First-principles data

Compound  Symmetry  System  Functional  Net spin moment of the cell [μB]
monoclinic ordered Si2.5Ge0.5N4  Pm, #6  neutral vacancy on the Si sublattice (VSi) (site 2 of 5), 28-atom host supercell  DFT (r2SCAN)  4